Simulation summary

[BEEF-vdW on rev-vdW-DF2 geometries] pristine Ta(110), ordered monolayer of the phosphonic acid C11H26NO3P (R-PO(OH)2 → RPO3H* + ½ H2, R = 11-aminoundecyl), 5.21 molecules per nm², 2 per cell (remark: not checked against measurements): SAM formation energy per molecule vs the unfunctionalized surface and gas-phase precursor (negative if exothermic) = -3.10 eV, work function of the unfunctionalized surface = 5.01 eV
[harmonic transition-state theory on rev-vdW-DF2] surface step (CH3)2NNH2* → N(CH3)2* + NH2* on Ir (111) precovered by 1.9 (EtCp) per nm², 1.61 nm² cell (remark: this method missed its lab check on clean surfaces' barriers; may be too fast, as any rise to the separated fragments isn't counted): log10 of the rate constant of the forward reaction in s⁻¹ at 200 °C = 10.7, log10 of the rate constant of the forward reaction in s⁻¹ at 300 °C = 11.0, log10 of the rate constant of the forward reaction in s⁻¹ at 400 °C = 11.2
[harmonic transition-state theory on optB88-vdW//rev-vdW-DF2] reaction Ni(Me-amd)2* → Ni(Me-amd)* + Me-amd* on Al/Ni-terminated NiAl(110) precovered with 2.4 Me-amd per nm², 1.64 nm² cell, Me-amd: N,N'-dimethylacetamidinate (remark: the same calculation in rev-vdW-DF2 missed its lab check on clean surfaces' barriers; the barrier may be far too high, as the path may not begin at the reactant's lowest pose; the saddle has no imaginary mode on a rigid slab; any barrier to entering the layer is left out; may be too fast, as any rise to the separated fragments isn't counted): log10(s_r) at 300 °C, with s_r the reactive sticking coefficient without blocking by the layer = 0.0
[PBE0-D3(BJ)//ωB97X-D3(BJ)] gaseous Ni(dmae)2, name: bis(2-dimethylaminoethoxo)nickel (remark: not checked against measurements): VIE = 6.36 eV, adiabatic ionisation energy = 6.14 eV, adiabatic electron affinity EA_ad = 0.12 eV, vertical photodetachment energy of the anion = 0.44 eV
[LAK on r2SCAN geometries] amorphous In-Ga-Zn oxide (In:Ga:Zn = 1:4:1), O atom (bonded to 3 Ga; 3.38 Å from the defect) at interstitial H (charge +1; as a hydroxyl; nearest metals Ga at 2.3 Å, Ga at 2.6 Å, In at 2.7 Å, Zn at 3.0 Å and Ga at 3.2 Å) (remark: such values missed their lab check; a learned potential made the glass): C_Q(¹⁷O) = 5.70 MHz
[DD-PBE0 on HSE06 geometries] cubic diamond (C), O–Mg complex (OC–MgC), charge +1, spin 3/2, about Cs symmetry, nucleus: C with 3 C at 1.50 to 1.51 Å and 1 Mg at 2.04 Å, 4.27 Å from the atom with the most spin (remark: the ground state is unsure): isotropic ¹³C hyperfine coupling constant = 34.9 MHz, axial component b of the carbon-13 hyperfine tensor (A∥ = a + 2b) = 14.0 MHz, ∫(ρ↑ − ρ↓) dV over the atom's Voronoi cell = 0.366 electrons
[r2SCAN] interstitial Cl in amorphous In-Ga-Zn oxide (In:Ga:Zn = 2:1:2), mean over sites (remark: a learned potential made the glass; not checked against measurements; a lower hop is often missed; one hop doesn't show how mobile it is): minimum E_a for a single Cl hop (q = -1) = 1.32 eV
[LAK on r2SCAN geometries] amorphous gallium-zinc oxide (5:1 Ga:Zn), O atom (bonded to 3 Ga; 3.33 Å from the defect) at interstitial H (charge -1; as H on metal; nearest metals Zn at 1.6 Å, Ga at 1.7 Å, Ga at 3.0 Å, Ga at 3.1 Å and Ga at 3.6 Å) (remark: such values missed their lab check; a learned potential made the glass; usually not the lowest form at this charge): C_Q(¹⁷O) = 5.91 MHz
[HSE06 on r2SCAN geometries] low-density amorphous InGaZnO4 (5.24 g/cm³), Zn atom (neighbours O at 1.96, 2.00, 2.01 and 2.06 Å; nearest metal In at 3.00 Å; 5.05 Å from the defect) at an O vacancy holding one H (charge 0; as H on metal; the missing O was bonded to 2 In and 1 Ga; nearest metals Ga at 1.9 Å, In at 2.3 Å, In at 2.4 Å, In at 2.9 Å and Ga at 3.2 Å) (remark: a learned potential made the glass; this form is never the stable one in HSE06): s contribution to the local spin moment in the PAW sphere = 0.006 electrons, p-orbital spin population in the atom's PAW sphere = 0.005 electrons, d-projected spin population within the atomic PAW sphere = 0.002 electrons
[RPBE//r2SCAN+rVV10] ZnF2(110), reaction Zn* + 2 F* + Hacnac(g) → Zn vacancy + ZnF(acnac)(g) + HF(g) (acnac = 4-iminopent-2-en-2-olate) at a top Zn atom (originally bonded to 5 F), 1.65 nm² cell (remark: r2SCAN+rVV10 missed its lab check on which materials etch): ΔE_rxn per atom removed (overall reaction) = 1.51 eV
[PBEsol on HSE06 geometries] monoclinic HfO2, Nb–Mg complex (NbHf–MgHf), charge 0, spin 1/2, about C1 symmetry, nucleus: Nb with 7 O at 1.84 to 2.31 Å, part of the defect, 4.24 Å from the atom with the most spin (remark: not checked against measurements; this charge is never the stable one): nuclear quadrupole coupling constant for niobium-93 = -49.9 MHz
[PBEsol on HSE06 geometries] aluminum nitride (AlN), Li–Ca complex (LiAl–CaAl), charge -2, spin 1/2, about Cs symmetry, nucleus: Li with 4 N at 1.98 to 2.07 Å, part of the defect, 2.07 Å from the atom with the most spin: ⁷Li Fermi contact coupling A_iso = -2.96 MHz, anisotropic ⁷Li hyperfine constant b (A∥ = a + 2b) = 1.82 MHz, ⁷Li quadrupole coupling constant (QCC) = -0.16 MHz, ∫(ρ↑ − ρ↓) dV over the atom's Voronoi cell = 0.005 electrons